{"compound": "InGaZnO4 (amorphous)", "system": "reaction Zn-O + CH3OH → Zn-OCH3 + H-O of one molecule with one Zn-O bond, at one 1.99 Å bond picked for a low product, with the attacked Zn bonded to 5 O, and the leaving O to 1 Ga, 2 Zn and 1 In at angles of 88°, 104° and 137° to the bond, before the molecule comes", "method": "r2SCAN+rVV10", "remark": "a learned potential made the glass", "Bader atomic charge Q of the attacked zinc centre [e]": 1.31, "atoms-in-molecules (AIM) net charge of the leaving oxygen [e]": -1.28}